First-principles data

Compound, Case, Functional, Instantaneous restoring force experienced by the GeH moiety at time 156.62 fs [eV/Å], Instantaneous restoring force experienced by the GeH moiety at time 196.4 fs [eV/Å]
Si0.5Ge0.5(100)-2×1 passivated with one hydrogen atom per dimer atom, "recoil ejection of GeH from the surface, kick 25° from the outward normal at a random open azimuth to the group GeH as a whole, which has 2 Ge-Ge and 1 Ge-Si bonds to the surface and whose Ge lies 1.45 Å below the highest atom, 1.22 nm² cell at 0 K, one trajectory after a recoil of 8.49 eV", r2SCAN molecular dynamics, 0.25, 0.14